Computed values

1. clean Al(111) surface after addition of 29.0 H/nm², recoil ejection of Al from the surface, kick along the outward normal to the Al atom, which has 6 Al-H and 1 Al-Al bonds to the surface and lies 1.93 Å below the highest atom, 0.83 nm² cell at 0 K: r2SCAN molecular dynamics (remark: this method missed its lab check on differences between elements' cohesive energies; it passes close to another atom; from the kinematics of one elastic head-on hit from behind, so not a sputtering threshold) He ion energy at which the maximum energy transfer equals the threshold recoil energy 13.8 eV, Ne ion energy at which the maximum energy transfer equals the threshold recoil energy 6.36 eV, Ar ion energy at which the maximum energy transfer equals the threshold recoil energy 6.47 eV, Kr ion energy at which the maximum energy transfer equals the threshold recoil energy 8.45 eV, Xe ion energy at which the maximum energy transfer equals the threshold recoil energy 11.0 eV, threshold electron energy for knock-on ejection 71.5 keV